{"formula": "Ni2As", "sg": "P-62m", "xc": "DFT-PBEsol", "density [g/cm³]": 8.770, "mean distance to the nearest neighbour [Å]": 2.335, "lattice constant a [Å]": 6.055, "lattice constant c [Å]": 3.441, "mean distance from As to its 9 nearest neighbours [Å]": 2.415}
{"formula": "B2NAs", "sg": "C2/m", "case": "(010) surface, 5.3 Å film", "xc": "DFT (LDA)", "remark": "doubtful: the gap is so narrow that the bands may be crossed or inverted", "theoretical band gap [eV]": 0.14}
{"formula": "B2 CoFe", "xc": "DFT-PBEsol", "remark": "doubtful", "density of states within about 0.4 eV of the Fermi level [states/eV per atom]": 0.696, "spin polarisation near the Fermi level [%]": -53.70}
{"formula": "HfSSe", "case": "isolated sheet", "xc": "DFT (r2SCAN)", "remark": "doubtful", "ionization potential [eV]": 6.11}
{"formula": "beta-MoB2(11-20) surface", "case": "7.5 Å slab", "xc": "DFT (r2SCAN)", "work function [eV]": 4.82}
{"formula": "CsCl-type RuAl", "case": "neutral Ru antisite on the Al site (RuAl), supercell of 32 atoms", "xc": "DFT (r2SCAN)", "mean outward shift of the defect site's first shell of neighbours [Å]": -0.004, "largest shift of a host atom [Å]": 0.019}
{"formula": "InGaAl2O6", "sg": "Cm", "case": "neutral O vacancy (next to 1 Ga), 30-atom cell, from the pure elements", "xc": "DFT-PBE", "formation energy [eV]": 3.52}
{"formula": "laurionite-type HPbOBr(100) surface", "case": "10.9 Å slab", "xc": "DFT-PBEsol", "theoretical smallest direct gap [eV]": 2.933}